First-principles data

the reaction MoCp(CO)2(NO)* → Mo(CO)2(NO)* + (Cp)* on Mo(110)
functional: RPBE//rev-vdW-DF2
remark: it probably has a faster way to split; DFT didn't follow the whole path
activation energy from the adsorbed reactant: 2.76 eV
transition-state energy relative to the gas-phase reactant: -0.74 eV

CH3NC(CH2)NCH2* → CH3NC(CH2)NCH* + H* on Ru(10-11)
functional: rev-vdW-DF2
remark: this method missed its lab check
activation energy from the adsorbed reactant: 0.47 eV

the reaction AlH(N(CH3)3)* → Al(N(CH3)3)* + H* on Ir(111)
functional: RPBE//rev-vdW-DF2
remark: a bond is so stretched that an adsorbate may be little more than its pieces
activation energy from the adsorbed reactant: 0.14 eV

the reaction CH2N* → HCN* + H* on Rh(111)
functional: optB88-vdW//rev-vdW-DF2
remark: the same calculation in rev-vdW-DF2 missed its lab check
activation energy from the adsorbed reactant: 0.93 eV

MoSi2(110) surface step SiH2F2(a) → SiHF2(a) + H(a) (tetragonal phase, Mo/Si-terminated)
functional: RPBE//rev-vdW-DF2
remark: it probably has a faster way to split
activation energy from the adsorbed reactant: 0.06 eV
transition-state energy relative to the gas-phase reactant: -0.50 eV